Calculated properties

erbium sesquisulfide (Pnma) / r²SCAN / 5d orbital population per Er atom (occupied states) 1.8 / 3p orbital population per S atom (occupied states) 4.7 / DOS-weighted average of E − E_VBM over occupied S 3p states -2.43 eV
LiBaTaS4 (P2_1/m) / r2SCAN+rVV10 / electron density-of-states effective mass 1.6 m_e / effective conduction band density of states (300 K) 5.1e+19 per cm³ / gap to the next-higher conduction band 0.27 eV / hole effective mass 1.4 m_e / mh* (DOS) 2.2 m_e / Nv at 300 K 8.2e+19 per cm³
AgPdZr2F11 (C2/m) / r²SCAN / mh* (∥ b) 2.5 m_e
Y2B5 (P2_1/c) / r²SCAN / abs. cross section per particle volume (small sphere in water, 400–700 nm) 17 μm²/μm³ / abs. cross section per particle volume (small sphere in water, 700–1350 nm) 7.5 μm²/μm³
Ti5Si3O (P63/mcm) / r²SCAN / orbital-resolved DOS at EF for Ti 3d (eV⁻¹ per Ti atom) 0.84 / orbital-resolved DOS at EF for Si 3p (eV⁻¹ per Si atom) 0.068 / orbital-resolved DOS at EF for O 2p (eV⁻¹ per O atom) 0.075
Rb3CrV2O8 (P-3m1) / r2SCAN+U shifted to the HSE06 gap / direct-transition absorption onset at α = 1 × 10⁴ cm⁻¹ 4.30 eV / computed energy difference ΔE (absorption onset minus band gap) 0.25 eV / direct-transition absorption onset at α = 10 × 10⁴ cm⁻¹ 4.69 eV / direct-transition absorption coefficient α(589 nm) 0.00 per μm / ideal solar cell efficiency for a 0.5 μm thick absorber with direct absorption only 0.0 %
FePd5As (P4/mmm) / r²SCAN / 4p orbital population per As atom (occupied states) 3.5 / occupied As 4p band centre relative to EF -4.98 eV
Ba2SrCu2 (P4/mbm) / r²SCAN / abs. cross section per particle volume (small sphere in water, 400–700 nm) 35 μm²/μm³ / abs. cross section per particle volume (small sphere in water, 700–1350 nm) 6.9 μm²/μm³
Fe3Rh13 (Amm2) / r²SCAN / E_f -0.06 eV atom⁻¹
Cu5AgAl6 (P2/m) / r²SCAN / Im ε_inter at ħω = 3 eV 14 / Im ε_inter at ħω = 5 eV 5.9
Ca2Pd3AlSi4 (P-4m2) / r²SCAN / Im ε_inter at ħω = 3 eV 8.8 / Im ε_inter at ħω = 5 eV 7.0
TaPd6Sb (P4/mmm) / r²SCAN / dNN(Pd–Pd) 2.74 Å / closest Ta–Pd contact distance 2.74 Å / closest Pd–Sb contact distance 2.81 Å
Ti7Ni6 (R-3m) / r²SCAN / bulk elastic modulus 164 GPa
Na2ZnH4 (Pnma) / r²SCAN / V/N 12.3 Å³ per atom
Tl3Al13S21 (Cm) / r²SCAN / computed lowest direct energy gap with spin–orbit effects 3.30 eV
Cs2HfMo3O12 (C2/c) / r²SCAN / 2p orbital population per O atom (occupied states) 4.8 / DOS-weighted average of E − E_VBM over occupied O 2p states -1.72 eV